Formula	System	Functional	Result
the second transition state in the aqueous cleavage of the Si-Ge bond of SiH2(OH)-Ge(SiH3)3 (a cluster model of SiGe) by OH⁻	3 further explicit waters, etchant at 1 mol/L, direct path with no adduct; at this point: H transfer	ωB97M-V/SMD//B3LYP-D4	net atomic charge of the silicon centre from intrinsic atomic orbitals 1.34 e; leaving Ge atom charge (IAO) -0.38 e
the second transition state in the aqueous cleavage of the Si-Ge bond of SiH2(GeH3)-GeH3 (a cluster model of SiGe) by H3PO4	3 further explicit waters, etchant at 1 mol/L, direct path with no adduct; at this point: H transfer	ωB97M-V/SMD//B3LYP-D4	net atomic charge of the silicon centre from intrinsic atomic orbitals 0.87 e; leaving Ge atom charge (IAO) -0.17 e
third transition state in the aqueous cleavage of the Si-Si bond of SiH-Si under the dimer of a nine-atom cage cut from Si(100) and capped with H (a cluster model of silicon) by OH⁻	3 further explicit waters, etchant at 1 mol/L, associative path; at this point: H transfer	ωB97M-V/SMD//B3LYP-D4	net atomic charge of the silicon centre from intrinsic atomic orbitals 0.71 e; leaving Si atom charge (IAO) -0.09 e
third transition state in the aqueous cleavage of the Si-Ge bond of Si(OSiH3)3-GeH3 (a cluster model of SiGe under its native oxide) by OH⁻	3 further explicit waters, etchant at 1 mol/L, associative path; at this point: H transfer	ωB97M-V/SMD//B3LYP-D4	net atomic charge of the silicon centre from intrinsic atomic orbitals 1.91 e; leaving Ge atom charge (IAO) -0.12 e
fourth transition state in the aqueous cleavage of the Si-N bond of SiF3-N(SiH3)2 (a cluster model of silicon nitride) by HF with HCl	3 further explicit waters, etchant at 1 mol/L, its parts already together, associative path; at this point: Si-N breaks	ωB97M-V/SMD//B3LYP-D4	net atomic charge of the silicon centre from intrinsic atomic orbitals 2.08 e; leaving N atom charge (IAO) -1.19 e
the third transition state in the aqueous cleavage of the Si-H bond of Si(SiH3)(CH3)(OH)-H (a cluster model of silicon with carbon) by F⁻	3 further explicit waters, etchant at 1 mol/L, associative path; at this point: H transfer	ωB97M-V/SMD//B3LYP-D4	net atomic charge of the silicon centre from intrinsic atomic orbitals 1.45 e; leaving H atom charge (IAO) -0.44 e
intermediate in the aqueous cleavage of the Si-Ge bond of Si(GeH3)3-GeH3 (a cluster model of SiGe) by water	3 further explicit waters, in pure water, direct path with no adduct; at this point: with the bond broken and a new group on the center	ωB97M-V/SMD//B3LYP-D4	net atomic charge of the silicon centre from intrinsic atomic orbitals 0.58 e; leaving Ge atom charge (IAO) -0.34 e; WBI of the newly formed Si–O bond 0.72
second transition state in the aqueous cleavage of the Si-Sb bond of SiH2(OH)-SbH2 (a cluster model of antimony-doped silicon) by water	3 further explicit waters, in pure water, direct path with no adduct; at this point: H transfer	ωB97M-V/SMD//B3LYP-D4	net atomic charge of the silicon centre from intrinsic atomic orbitals 1.39 e; leaving Sb atom charge (IAO) -0.27 e